Al4P3Sb (R3m), S substituting for P (site 1 of 3), 1 in 12 by PBEsol (remark: doubtful) -> net spin moment of the cell 0.334 μB, largest spin moment on one atom 0.008 μB